Calculated properties

HSE06 predicts that RbKSe3 in Cmc2_1, orthorhombic has a theoretical Eg (direct) of 1.72 eV.

r2SCAN+rVV10 predicts that Rh2Ge3Te3 in R-3, rhombohedral has a theoretical VBM–CBM gap of 0.0 eV.